DFT results

* Co2MoTiGe2 (#122): r2SCAN+rVV10 formation energy from the elements -0.4 eV atom⁻¹
* ScAs3S6 (#14): r2SCAN+rVV10 formation energy from the elements -0.7 eV atom⁻¹
* VCuRb2O4 (#14): r2SCAN formation energy from the elements -2.0 eV atom⁻¹
* InZrSbO6 (P-31c): r2SCAN+rVV10 formation energy from the elements -2.4 eV atom⁻¹
* Al3InN4 (#4): r2SCAN formation energy from the elements -1.2 eV atom⁻¹
* Y3B2 (#11): r2SCAN formation energy from the elements -0.3 eV atom⁻¹
* BiRu2O5 (Pnma): r2SCAN+rVV10 formation energy from the elements -1.2 eV atom⁻¹
* WHfBaO6 (#149): r2SCAN formation energy from the elements -3.1 eV atom⁻¹